Simulation summary

TiVC [P3m1] / r²SCAN / energy of formation: -0.6 eV/atom
Ge$_{2}$Se$_{3}$Sn [P-3m1] / SevenNet-l3i5 (machine-learned potential) / energy of formation: -0.3 eV/atom
Ba2SrHf3O9 [Cmmm] / r²SCAN / energy of formation: -3.6 eV/atom
rutile-type O$_{2}$Si / DFT-LDA (remark: doubtful: it includes the strain energy of another functional's geometry) / energy of formation: -3.2 eV/atom; vs experimental value: formation enthalpy -874.4 kJ/mol (stishovite, 298 K)
CdPbSnTe$_{3}$ [I4mm] / RPBE (remark: doubtful: it includes the strain energy of another functional's geometry) / energy of formation: -0.3 eV/atom
Mo$_{3}$S$_{8}$W [Pmm2] / GGA-PBE (remark: doubtful: it includes the strain energy of another functional's geometry) / energy of formation: -0.9 eV/atom
Zn3Sc2O6 [R3m] / SevenNet-l3i5 (machine-learned potential) / energy of formation: -2.3 eV/atom
F$_{3}$La$_{2}$N$_{3}$Y$_{2}$ [Pm] / SevenNet-0 (machine-learned potential) / energy of formation: -2.5 eV/atom
F$_{8}$HfTi [P2] / PBE+D3(BJ) / energy of formation: -3.4 eV/atom
CCrP [R-3m] / rev-vdW-DF2 / energy of formation: 0.4 eV/atom
BaCaHf2O6 [P4mm], P4mm order with 33% unlike pairs / MACE-MPA-0 (machine-learned potential) / energy of formation: -3.5 eV/atom
cubic O$_{3}$SnSr [Pm-3m] / TPSS / energy of formation: -2.3 eV/atom